* TiFe<sub>2</sub>C (titanium iron carbide) (No. 225): DFT (r2SCAN) mean atomic volume 10 Å³ per atom